Task: estimate the DFT-r2SCAN result for cobalt impurity atoms dissolved in WSi$_2$ [No. 139] (rich limits from the elemental reference phases or the onset of spontaneous vacancy formation, neglecting secondary compound phases) (remark: this method missed its lab check; may not be converged with the cell's size; the lone guest isn't fully relaxed; this route is in doubt).
Answer: equilibrium activation energy for diffusion by the W vacancy mechanism, relative to its most stable site (W-rich limit) 10.35 eV, Q (V_Si mechanism, equilibrium, W-rich, from the most stable site) 2.18 eV, Q (V_W mechanism, equilibrium, Si-rich, from the most stable site) 8.99 eV and equilibrium activation energy for diffusion by the Si vacancy mechanism, relative to its most stable site (Si-rich limit) 3.62 eV

Task: estimate the PBEsol on r2SCAN geometries result for manganese impurity atoms dissolved in WC [No. 187] (rich limits from the elemental reference phases or the onset of spontaneous vacancy formation, neglecting secondary compound phases) (remark: the same calculation in r2SCAN missed its lab check).
Answer: equilibrium activation energy for diffusion by the W vacancy mechanism, relative to its most stable site (W-rich limit) 10.61 eV, Q (V_C mechanism, equilibrium, W-rich, from the most stable site) 8.76 eV, Q (V_W mechanism, equilibrium, C-rich, from the most stable site) 10.12 eV and equilibrium activation energy for diffusion by the C vacancy mechanism, relative to its most stable site (C-rich limit) 10.23 eV